Calculated properties

At the r²SCAN+rVV10 level, a freestanding HfO2 membrane with (101) faces and 8 cation layers, derived from the polar oIII polymorph (Pca2_1) (bulk P along [001], H2O surface density of 4 per 36 Å² on each of the two faces) (remark: not checked against measurements; includes the effect of the field from its faces' net charge; it may have no barrier to the lower form; only metastable) shows an excess stress per face along the cell's 5.01 Å edge (positive if tensile) of -1.48 N/m, an excess stress per face perpendicular to the cell's 5.01 Å edge (positive if tensile) of -0.97 N/m and a magnitude of the shear excess stress per face along the cell's 5.01 Å edge of 0.73 N/m.